DFT results

Crystal	Symmetry	Theory	Calculated fundamental gap including spin–orbit effects [eV]
Cu4Au3Zn4	Immm	DFT (r2SCAN)	0.00
ScAuSi (scandium gold silicide)	P-6m2	hybrid DFT (HSE06)	0.00